First-principles data

When W2Be2C3 (space group P6_3/mmc, #194) is calculated with r2SCAN meta-GGA, the density is 11.46 g/cm³, the energy above competing phases is 11 meV/atom, the cohesive energy is 6.84 eV/atom and the states at Fermi level is 0.07 per eV per atom.
We ran r2SCAN meta-GGA on Mn3Co6Sn2As (space group Cmcm, #63) and found that its density is 8.92 g/cm³, its energy above competing phases is 70 meV/atom, its cohesive energy is 4.05 eV/atom and its states at Fermi level is 0.30 per eV per atom.
When ReOCl2 (space group C2/m) is calculated with r2SCAN+rVV10, the density is 6.08 g/cm³, the energy above competing phases is 87 meV/atom, the cohesive energy is 4.48 eV/atom and the states at Fermi level is 0.30 per eV per atom.
We ran r2SCAN+rVV10 on Y2TcO4 (space group Cmce) and found that its density is 6.06 g/cm³, its energy above competing phases is 189 meV/atom and its cohesive energy is 6.83 eV/atom.